Calculated properties

r2SCAN meta-GGA predicts that the (10-11) surface of CoNi (space group P-3m1) (6.2 Å film) has a work function of 4.42 eV.

DFT-LDA predicts that the (101̄1) rhombohedral Ag₃Cu₂ surface (space group No. 166) (film thickness 12.0 Å) has a work function of 4.51 eV.

HISS gives a thin film exposing the (110) face of TeZr₃ (~10 Å thick, outermost Te replaced by Se) a work function of 3.60 eV.

optB88-vdW predicts that the (110) cubic AlOs surface (space group No. 221) (film thickness 6.4 Å) has a work function of 5.10 eV.

AM05 predicts that the (110) surface of MgY2Au (space group P4/mmm) (10.4 Å film) has a work function of 2.81 eV.

vdW-DF3-opt2 gives the (010) surface of YWB4 (space group Pbam) (17.4 Å film) a work function of 4.51 eV.

r2SCAN+SOC predicts that the (110) tetragonal Pd₄RuSc₅ surface (space group No. 123) (film thickness 9.1 Å) has a work function of 3.77 eV.

DFT (PBEsol) predicts that the (112̄0) hexagonal Ca₅Mg surface (space group No. 187) (film thickness 7.6 Å) has a work function of 2.70 eV.